Formula & System & Theory & Remark & Arrhenius activation energy of the reaction from the adsorbed state (250 °C) [eV] & Log10 of the rate constant of the reaction from the adsorbed state in s⁻¹ (250 °C) & Log10 of the reverse rate constant in s⁻¹ (250 °C) & Log10 of the forward rate per site in s⁻¹, ignoring the reverse reaction (250 °C) \\
\hline
methylated a-SiO₂ (SiOCH model) with 2.8 Si-CH₃ and 1.4 OH per nm² & reaction [C4H6O2]H* + RuO4 → [C4H6O2]ORuO2(OH)* at a full inhibitor layer of butanoic acid (bound by nPrCOOH + OH* → C4H7O2* + H2O; 0.7 per nm²), 1.45 nm² supercell, gas pressure 10 Pa & transition-state theory on rev-vdW-DF2//r²SCAN+rVV10 & not checked against measurements; one patch of a glass that a learned potential made; the slab may have a lower form; with estimated vibrations & 0.81 & 4.4 & 1.6 & -5.3 \\